Calculated properties

brookite TiO2 (Pbca), (010) surface, 4.6 Å film / PBE / average nearest-neighbour interatomic distance: 1.829 Å / distance between the top and bottom atomic planes of the slab: 3.968 Å / smallest interatomic separation: 1.815 Å
Sb2S3 (R-3m), two-dimensional (2D) nanosheet, 3-layer stack / PBE+D3(BJ) / average nearest-neighbour interatomic distance: 2.707 Å / thickness between the outermost atoms: 24.65 Å / average spacing between neighboring layers: 9.078 Å
SrSnP (100) surface (P4/nmm), t_film = 4.3 Å / PBEsol / average nearest-neighbour interatomic distance: 2.589 Å / distance between the top and bottom atomic planes of the slab: 2.077 Å / smallest interatomic separation: 2.437 Å
B20 RhSn (001) surface, t_film = 7.6 Å / LDA / average nearest-neighbour interatomic distance: 2.611 Å / distance between the top and bottom atomic planes of the slab: 6.017 Å / smallest interatomic separation: 2.583 Å
ZnWO4 (C2/c), two-dimensional (2D) nanosheet, 2-layer stack / rVV10 / average nearest-neighbour interatomic distance: 1.868 Å / thickness between the outermost atoms: 10.87 Å / average spacing between neighboring layers: 6.368 Å
TaNbAsP (010) surface (Imm2), t_film = 3.4 Å / PBE / average nearest-neighbour interatomic distance: 2.460 Å / distance between the top and bottom atomic planes of the slab: 4.886 Å / smallest interatomic separation: 2.425 Å
w-BN (10-10) surface (P6_3mc), t_film = 13.2 Å / PBEsol / average nearest-neighbour interatomic distance: 1.518 Å / distance between the top and bottom atomic planes of the slab: 11.62 Å / smallest interatomic separation: 1.390 Å
GaSb, film, in (100) orientation,, about 11 Å thick, with arsenic in place of the outermost antimony / rev-vdW-DF2 / average nearest-neighbour interatomic distance: 2.781 Å / thickness between the outermost atoms: 8.965 Å / nearest-neighbour distance from a substitution site to the rest of the slab: 2.711 Å
CoNiSi4 (R-3m), (11-20) surface, 5.7 Å film / PBE / average nearest-neighbour interatomic distance: 2.313 Å / distance between the top and bottom atomic planes of the slab: 3.874 Å / smallest interatomic separation: 2.296 Å
orthorhombic NiGe (Pnma), (100) surface, 10.8 Å film / PBE / average nearest-neighbour interatomic distance: 2.374 Å / distance between the top and bottom atomic planes of the slab: 10.06 Å / smallest interatomic separation: 2.337 Å
Sc2AlN3 (I4/mmm), (110) surface, 11.0 Å film / PBE / average nearest-neighbour interatomic distance: 2.083 Å / distance between the top and bottom atomic planes of the slab: 8.824 Å / smallest interatomic separation: 2.007 Å
CaBGeP, (100) film, about 8 Å thick (on the ordered crystal's own axes), with Zr for the outermost Ge / PBEsol / average nearest-neighbour interatomic distance: 2.179 Å / thickness between the outermost atoms: 6.952 Å / nearest-neighbour distance from a substitution site to the rest of the slab: 2.352 Å
W2MoSi6 (100) surface (C2/m), t_film = 11.8 Å / PBE / average nearest-neighbour interatomic distance: 2.510 Å / distance between the top and bottom atomic planes of the slab: 11.37 Å / smallest interatomic separation: 2.356 Å
LiAlPI (11-20) surface (R3m), t_film = 4.2 Å / LDA (remark: doubtful: the cells may differ in a second way, such as a distortion that only some of them made, so their differences needn't come from the stated change) / average nearest-neighbour interatomic distance: 2.381 Å / distance between the top and bottom atomic planes of the slab: 4.587 Å / smallest interatomic separation: 2.237 Å
Cd2SeTe (11-20) surface (P3m1), t_film = 8.9 Å / PBEsol / average nearest-neighbour interatomic distance: 2.636 Å / distance between the top and bottom atomic planes of the slab: 7.446 Å / smallest interatomic separation: 2.565 Å
WSiC2 (P3m1), (11-20) surface, 9.3 Å film / PBEsol / average nearest-neighbour interatomic distance: 1.895 Å / distance between the top and bottom atomic planes of the slab: 7.940 Å / smallest interatomic separation: 1.808 Å
TiGaSb (100) surface (Fdd2), t_film = 6.6 Å / PBEsol / average nearest-neighbour interatomic distance: 2.665 Å / distance between the top and bottom atomic planes of the slab: 5.617 Å / smallest interatomic separation: 2.598 Å
B1 PbS (001) surface, t_film = 11.9 Å / r2SCAN / average nearest-neighbour interatomic distance: 2.705 Å / distance between the top and bottom atomic planes of the slab: 8.976 Å / smallest interatomic separation: 2.701 Å
FeSi-type RuSi (P213), (001) surface, 9.5 Å film / PBE / average nearest-neighbour interatomic distance: 2.417 Å / distance between the top and bottom atomic planes of the slab: 7.834 Å / smallest interatomic separation: 2.392 Å
Mg2Hg (100) surface (Pnma), t_film = 6.1 Å / PBEsol / average nearest-neighbour interatomic distance: 2.853 Å / distance between the top and bottom atomic planes of the slab: 4.473 Å / smallest interatomic separation: 2.813 Å
FeNiB2 (010) surface (P2_1/m), t_film = 4.5 Å / PBEsol (remark: doubtful) / average nearest-neighbour interatomic distance: 1.925 Å / distance between the top and bottom atomic planes of the slab: 2.912 Å / smallest interatomic separation: 1.770 Å
Li2RhGa (F-43m), (110) surface, 4.2 Å film / PBEsol / average nearest-neighbour interatomic distance: 2.492 Å / distance between the top and bottom atomic planes of the slab: 3.074 Å / smallest interatomic separation: 2.389 Å
Be2CdZnTe3Se (010) surface (Cm), t_film = 6.2 Å / PBEsol / average nearest-neighbour interatomic distance: 2.371 Å / distance between the top and bottom atomic planes of the slab: 4.579 Å / smallest interatomic separation: 2.139 Å
Nb2CN (001) surface (Pmmn), t_film = 12.5 Å / PBEsol / average nearest-neighbour interatomic distance: 2.155 Å / distance between the top and bottom atomic planes of the slab: 10.88 Å / smallest interatomic separation: 2.064 Å
ZnHg2S2Se (11-20) surface (P3m1), t_film = 8.3 Å / PBE / average nearest-neighbour interatomic distance: 2.449 Å / distance between the top and bottom atomic planes of the slab: 7.201 Å / smallest interatomic separation: 2.291 Å
tetragonal Pt2Si (100) surface, t_film = 5.9 Å / PBEsol / average nearest-neighbour interatomic distance: 2.417 Å / distance between the top and bottom atomic planes of the slab: 3.927 Å / smallest interatomic separation: 2.406 Å
NiFe (P-6m2), (11-20) surface, 4.9 Å film / PBEsol / average nearest-neighbour interatomic distance: 2.398 Å / distance between the top and bottom atomic planes of the slab: 3.650 Å / smallest interatomic separation: 2.387 Å
Pd2GeSi (100) surface (P2_1), t_film = 9.9 Å / PBEsol / average nearest-neighbour interatomic distance: 2.466 Å / distance between the top and bottom atomic planes of the slab: 8.488 Å / smallest interatomic separation: 2.390 Å
FeB-type YPt (010) surface, t_film = 9.0 Å / PBEsol / average nearest-neighbour interatomic distance: 2.822 Å / distance between the top and bottom atomic planes of the slab: 6.523 Å / smallest interatomic separation: 2.813 Å
HfNiSi4 (11-20) surface (R-3m), t_film = 3.7 Å / PBEsol / average nearest-neighbour interatomic distance: 2.322 Å / distance between the top and bottom atomic planes of the slab: 2.058 Å / smallest interatomic separation: 2.240 Å
InGaPAs (Cm), (010) surface, 4.1 Å film / PBEsol / average nearest-neighbour interatomic distance: 2.384 Å / distance between the top and bottom atomic planes of the slab: 2.999 Å / smallest interatomic separation: 2.288 Å
chalcopyrite MgSiP2 (110) surface, t_film = 12.2 Å / PBEsol / average nearest-neighbour interatomic distance: 2.292 Å / distance between the top and bottom atomic planes of the slab: 10.98 Å / smallest interatomic separation: 2.126 Å